Computed values

Crystal; Space group; Functional; Magnetic moment [μB/atom]
Cs4Mg3Cd3Te8; I222; r2SCAN+rVV10; 0.00
Co2S3Se; R-3; r2SCAN meta-GGA; 0.33